Calculated properties

sapphire (Al2O3), Ir_i, ground-state configuration in each charge state by DFT-HSE06 (remark: not checked against measurements) → E(+/2+) - E_VBM 4.55 eV, rate of change with pressure of ET − EV for the (+2/+1) level 7 meV/GPa, rate of change with pressure of EC − ET for the (+2/+1) level 44 meV/GPa
reactant-side complex (gas-phase protolysis, GeCl2(OH)2 + H2O → GeCl(OH)3 + HCl), spin-zero state by ωB97M-V//ωB97X-D3(BJ) (remark: not checked against measurements) → enthalpy relative to the separated reactants at 298 K -32.2 kJ mol⁻¹
a-InGaZnO4 (cooling rate 270 K/ps), In atom (bonded to 6 O; 2.21 Å from the defect) at an O vacancy with one H 4.0 Å away (charge +1; as H on metal; the missing O was bonded to 1 In and 2 Zn; the metals nearest to the vacant site are Zn at 1.8 Å, In at 2.2 Å, Zn at 2.3 Å, In at 2.8 Å and Ga at 3.1 Å) by DFT-r2SCAN (remark: such values missed their lab check, which had only other elements; a learned potential made the glass; includes a lasting rearrangement of the glass; the sign means little, as η is near 1) → nuclear quadrupole interaction constant C_Q(¹¹⁵In) -211 MHz, quadrupolar asymmetry 0.90
InAs (space group #216), pulled along [100] under a steady isostatic pressure of 4 GPa, otherwise free to deform, stress and strain zeroed after pressurization by DFT-PBEsol → true stress at 1% tensile strain 0.48 GPa, true stress at 2.5% tensile strain 1.22 GPa, true stress at 5% tensile strain 2.62 GPa, true stress at 7.5% tensile strain 4.13 GPa, true stress at 10% tensile strain 5.77 GPa, true stress at 12.5% tensile strain 7.46 GPa
Ge(100)-(2×1):H,OH with one of each on every dimer and all OH along the same edge of the row, N atom (in C6H18N3Sn; bonded to 2 C and Sn; one of 3 alike) of the adsorbed product of the step O-H* + Sn(NMe2)4 → O-Sn(NMe2)3* + HNMe2, areal coverage of 0.78 per square nanometer by PBEsol ΔSCF on r2SCAN+rVV10 geometries (remark: not checked against measurements; the product may have lower forms) → N 1s CLS w.r.t. N coordinated to 2 C and 1 Sn in a free Sn(NMe2)4 molecule -0.35 eV
GeH2(OH)-GeH3 as a germanium cluster model, Ge-Ge bond oxidized by H2O2(aq) with HCl(aq), 3 additional explicit water molecules, 1 M preassociated etchant, stepwise oxidation by ωB97M-V/SMD//B3LYP-D4 (remark: this method missed its lab check; no saddle was found, so a constrained structure stands in for it) → electronic energy of the first saddle point (Ge–O bond formation) measured from the separated reactants -23.2 kJ mol⁻¹
amorphous phase of In-Ga-Zn-O with 3:2:1 cation stoichiometry, In atom (bonded to 5 O; to 6 O without the defect; 3.05 Å from the defect) at an O vacancy holding two H (charge 0; as two H on metals; the missing O was bonded to 2 In, 1 Ga and 1 Zn; nearest metals Zn at 1.7 Å, Ga at 2.0 Å, In at 2.8 Å, In at 2.8 Å and In at 3.2 Å) by LAK on r2SCAN geometries (remark: such values missed their lab check, which had only other elements; a learned potential made the glass; includes a lasting rearrangement of the glass) → nuclear quadrupole interaction constant C_Q(¹¹⁵In) 311 MHz
GaN(10-10) with Ga-NH2 and N-H surface groups, one on each top Ga and N atom, reaction N-GaMe2* + NH2 → N-GaMe(NH2)* + Me (ligand's substitution by a radical; following N-H* + GaMe3 → N-GaMe2* + CH4; the grafted Ga is bonded to one N and one NH2 of the surface), lateral cell area of 0.99 nm² by transition-state theory on r2SCAN+rVV10 (remark: not checked against measurements) → log k (base 10, s⁻¹) referenced to the adsorbed state, T = 300 °C 3.3
amorphous form of Ga2O3, O atom (bonded to 3 Ga; 2.92 Å from the defect) at interstitial H (charge +1; as a hydroxyl; nearest metals Ga at 2.4 Å, Ga at 2.4 Å, Ga at 2.6 Å, Ga at 2.7 Å and Ga at 3.4 Å) by HSE06 on r2SCAN geometries (remark: such values missed their lab check; a learned potential made the glass) → ¹⁷O quadrupole coupling constant (C_Q) 5.77 MHz
HfO2 (space group #29), Si_Hf-Al_Hf pair, ground-state configuration in each charge state by DFT-r2SCAN (remark: not checked against measurements) → lowest eigenvalue of the elastic dipole tensor in charge state -1, with the Fermi level at the VBM (positive for lattice expansion) -13.1 eV, middle principal elastic dipole moment at charge -1, Fermi level at VBM (sign convention: positive expands the crystal) 4.9 eV, highest principal component of the elastic dipole tensor, P_max (charge state -1, Fermi level at the valence band maximum, positive for expansion of the host) 13.3 eV
Ir(cyclo[CCHCHCHCH]) adsorbed on Si-terminated IrSi(011) (axes b < a < c) precovered with 15.3 Si per nm², lateral cell area: 1.57 nm² by rev-vdW-DF2 (remark: an adsorbed state may be short-lived; the layer is metastable) → shortest interfacial Ir–Si bond, adsorbate Ir to surface Si 2.31 Å, shortest interfacial C–Si bond, adsorbate C to surface Si 1.91 Å, longest intra-adsorbate Ir-C bond length 2.37 Å, max. C-C bond length (adsorbate) 1.46 Å
amorphous form of In2O3, In atom (bonded to 5 O; to 7 O without the defect; 2.32 Å from the defect) at an O vacancy (charge 0; the missing O was bonded to 4 In; nearest metals In at 2.0 Å, In at 2.1 Å, In at 2.3 Å, In at 2.8 Å and In at 3.4 Å) by LAK on r2SCAN geometries (remark: such values missed their lab check, which had only other elements; a learned potential made the glass; the structure isn't a minimum in HSE06; it may ionize in a larger cell) → nuclear quadrupole interaction constant C_Q(¹¹⁵In) -207 MHz